{"compound": "LaScAgGa", "space_group": "F-43m", "method": "DFT-PBEsol", "minimum optical phonon frequency ω_min at the Γ point (imaginary modes negative) [cm⁻¹]": 73.54}
{"compound": "FeCoPd2", "space_group": "I4/mmm", "system": "neutral Pd vacancy, 32-atom cell, from the pure elements", "method": "DFT-r2SCAN", "energy of formation [eV]": 1.92}
{"compound": "MgCd3S3Se", "space_group": "Cm", "system": "(010) surface, 10.3 Å film", "method": "DFT-PBEsol", "surface energy γ [J/m^2]": 0.45}
{"compound": "Ti5Ru4Cu", "space_group": "P4/m", "system": "N_{i}^{0}, 30-site supercell, all Δμ = 0 relative to the elemental phases", "method": "DFT-HSE06", "remark": "doubtful: it includes the strain energy of another functional's geometry", "energy of formation [eV]": -1.21}